Formula; Space group; Case; Functional; Remark; Total-energy difference E − E(ordered R3) [meV atom⁻¹]
ScIn3O6; #155; -; LDA; doubtful: it includes the strain energy of another functional's geometry; -0.431
Al3GaO6; #148; 12% unlike-species pairs, R-3 ordering; MACE-MPA-0 (machine-learned potential); -; 2.711